* Ge2AlTaO6, Bi substituting for Ge in a sheet, 1 in 6: DFT (PBEsol) (remark: doubtful) EA 3.09 eV
* YGaSe2 (space group R-3m, no. 166), (11-20) slab, 8.1 Å film: HSE06 hybrid DFT EA 2.82 eV
* BaMnAs2O8 (space group C2/m, no. 12), (110) slab, 8.9 Å film: DFT (PBEsol) (remark: not the ground state) EA 4.83 eV
* AgAlSe2 (space group P3m1, no. 156), (11-20) slab, 5.6 Å film: optB88-vdW EA 4.11 eV
* Ca2H3Br (space group P-3m1), (11-20) surface, 11.6 Å film: DFT (PBEsol) EA 1.32 eV
* ordered BeSn0.5Ge0.5P2 (space group I-4, no. 82), (100) slab, 10.5 Å film: DFT-LDA (remark: doubtful: the cells may differ in a second way, such as a distortion that only some of them made, so their differences needn't come from the stated change) EA 4.23 eV
* ordered K0.5Na0.5CdSb (space group P-3m1, no. 164), (11-20) slab, 4.8 Å film: DFT-LDA EA 3.19 eV
* MgCdZn3Te5 (space group Imm2), (100) surface, 8.8 Å film: r2SCAN meta-GGA EA 3.33 eV
* Ca2BiF (space group P21/c), (100) surface, 8.8 Å film: DFT (PBEsol) EA 2.29 eV
* CdAs2 (space group P21/c, no. 14), (001) slab, 8.2 Å film: HSE06 hybrid DFT EA 3.81 eV
* Ca3TaN3 (space group Cmcm), (001) surface, 10.2 Å film: BLYP EA 1.37 eV
* CsTl4I5 (space group Immm, no. 71), (010) slab, 10.6 Å film: DFT (PBEsol) EA 2.65 eV